## barium antimonide (Ba2Sb) [Fm-3m, cubic]
GGA-PBEsol results
Debye temperature from elastic constants: 125.5 K

## VMo2 intermetallic [I4/mmm, tetragonal]
GGA-PBEsol results
Debye temperature from elastic constants: 461.9 K

## Pb3Sc4O9 [R-3]
GGA-PBEsol results
Debye temperature from elastic constants: 387.4 K

## BaV2PdO8 [P-3]
GGA-PBEsol results
Debye temperature from elastic constants: 350.9 K

## BaMgTe2 [R3m]
GGA-PBEsol results
Debye temperature from elastic constants: 199.8 K

## Al7N3Sb4 [R3]
GGA-PBEsol results
Debye temperature from elastic constants: 310.6 K

## Cs2Y2S3Te [P3m1, trigonal]
GGA-PBEsol results
Debye temperature from elastic constants: 243.3 K

## KCuAgBiCl6 [R3, rhombohedral]
GGA-PBEsol results
Debye temperature from elastic constants: 114.4 K

## Mg3RhGa2 [Immm]
GGA-PBEsol results
Debye temperature from elastic constants: 290.7 K

## IrRh2Pt intermetallic [I4/mmm, tetragonal]
GGA-PBEsol results
Debye temperature from elastic constants: 434.4 K

## WRu3 intermetallic [P4/mmm, tetragonal]
GGA-PBEsol results
Debye temperature from elastic constants: 466.2 K

## MgScTi [P3m1]
HSE results
Debye temperature from elastic constants: 441.1 K

## Hf2CuSn intermetallic [P4/mmm, tetragonal]
GGA-PBEsol results
Debye temperature from elastic constants: 250.9 K

## magnesium cadmium zinc oxide (Mg2CdZnO4) [P-42m, tetragonal]
GGA-PBEsol results
Debye temperature from elastic constants: 388.9 K

## TlScCl2F4 [C2/m]
GGA-PBEsol results
Debye temperature from elastic constants: 243.4 K

## zirconium zinc nitride (Zr2ZnN) [R-3m, rhombohedral]
HSE results
Debye temperature from elastic constants: 455.9 K

## lanthanum bismuth arsenide (La3BiAs2) [Immm, orthorhombic]
HSE results
Debye temperature from elastic constants: 250.0 K

## TiNbPtAl3 intermetallic [Amm2, orthorhombic]
GGA-PBEsol results
Debye temperature from elastic constants: 442.3 K

## TiPtAu2 intermetallic [Cmcm, orthorhombic]
GGA-PBEsol results
Debye temperature from elastic constants: 262.1 K

## B3N2P [I-4m2]
GGA-PBEsol results
Debye temperature from elastic constants: 1450 K

## magnesium zinc titanium oxide (Mg3ZnTi2O8) [R-3m, rhombohedral]
GGA-PBEsol results
Debye temperature from elastic constants: 654.2 K

## yttrium lutetium hydride (YLuH4) [P4/mmm, tetragonal], (1,1) superlattice
GGA-PBEsol results
Debye temperature from elastic constants: 430.8 K

## YGaO2S [P4mm, tetragonal]
GGA-PBEsol results
Debye temperature from elastic constants: 456.3 K

## GeSi4C5 [Imm2]
PET-OMAD-S (machine-learned potential) results
Debye temperature from elastic constants: 980.0 K

## Be3Cd5S8 [R3m]
GGA-PBEsol results
Debye temperature from elastic constants: 279.3 K

## lithium strontium titanium oxide (Li2SrTiO4) [I-42m, tetragonal]
LDA+U results
Debye temperature from elastic constants: 502.7 K

## Hf2NbBi intermetallic [P4/mmm, tetragonal]
HISS results
Debye temperature from elastic constants: 278.3 K

## hafnium titanium silicide (HfTi2Si6) [C222, orthorhombic]
GGA-PBEsol results
Debye temperature from elastic constants: 611.5 K

## Ti5Ru intermetallic [Cmmm, orthorhombic]
GGA-PBEsol results
Debye temperature from elastic constants: 424.4 K

## Be2SeTe [I-42d, tetragonal]
GGA-PBEsol results
Debye temperature from elastic constants: 381.4 K

## AgAl3 intermetallic [Cmcm, orthorhombic]
r²SCAN results
Debye temperature from elastic constants: 315.6 K

## NbIr2Cu intermetallic [P4/mmm, tetragonal]
HSE results
Debye temperature from elastic constants: 387.0 K